r²SCAN+rVV10 predicts that the (101) face of Cs4HgCdSn2 (space group P-1) has a surface energy of 0.25 J/m2.

DD-r²SCANH with spin-orbit coupling predicts that K2NaSbSeS3 (space group Cmc2_1) has an excess of the least direct gap over the band gap by DD-r2SCANH of 0.00 eV.

Boltzmann equation in r²SCAN gives K2NiF6 (space group P6_3mc) (temperature: 300) a mean lattice thermal conductivity in r2SCAN at 300 K of 0.94 W/(m K), a lattice thermal conductivity in its worst direction at 300 K by the Boltzmann equation in r2SCAN of 0.80 W/(m K), a ratio of the best direction's lattice thermal conductivity to the worst's at 300 K by the Boltzmann equation in r2SCAN of 1.25, a mean width of the phonons, as a share of their frequency, at 300 K by the Boltzmann equation in r2SCAN of 7.00 % and a share of the lattice thermal conductivity that is tunnelling between modes at 300 K by the Boltzmann equation in r2SCAN of 22.00 %.

r2SCAN meta-GGA gives Ac4OsCI2 (space group P-3m1) a shear modulus of 21 GPa and a Young's modulus of 54 GPa.

HSE06 hybrid DFT gives CsRb4GeAs3 (space group Pnma) a calculated band gap of 0.98 eV.

HSE06 with independent particles gives Li2FeInO4 (space group I-4m2) a Abbe number on HSE06's bands of 21.1, an electronic permittivity by independent particles on HSE06's bands of 3.93 and an absorption coefficient at 193 nm on HSE06's bands of 52.54 per μm.

PBEsol+DMFT at 600 K with a fixed double counting predicts that CoPt3 (space group Cmmm) (double counting: fixed, bands: pbesol, kelvin: 600) has a resistivity's change with a tenth of the assumed scattering rate of 48 %.

linear response in r²SCAN gives CaPdSi3 (space group I4mm) (spin-orbit: if heavy) an electron-phonon coupling λ of 0.61.